Calculated properties

Calculations on the band of the Hf-Cl stretch of Cl bonded to Hf (one mode per cell) at the reacting site after the step O-HfCl3* + H → O-HfCl2* + HCl (earlier: HfCl4 binds at O-H and loses Cl as HCl) on α-cristobalite SiO2(101) with 4.9 single silanols per nm² (1.6 nm² cell) with r²SCAN+rVV10 (remark: such values missed their lab check in r2SCAN+rVV10; the product may have lower forms; less sure, as it couples to atoms that were held) yield a harmonic wavenumber of 324 cm-1 and a ν̃_harm with H replaced by ²H of 323 cm-1.